Calculated properties

An ultrathin sheet of vanadium disulfide was studied in PBE+D3(BJ), where its lattice constant a equals 3.141 Å, its mean distance to the nearest neighbour equals 2.349 Å and its height between the outermost atoms equals 2.988 Å.
Within PBE+D3(BJ), a sheet of Sb2SSeTe (two layers, parallel, Te over S) (remark: doubtful: the gap is so narrow that the bands may be crossed or inverted) is found to have a calculated smallest direct gap of 0.248 eV.
Within GGA-PBEsol, CsSnIClBr in Pmm2, orthorhombic (periodic 2/2 multilayer) is found to have a volume of 40.1 Å³/atom.
Mo4NiPtAg2 in Pmm2, orthorhombic (periodic 2/2 multilayer) was studied in MACE-MPA-0 (machine-learned potential), where its formation energy equals 0.23 eV/atom.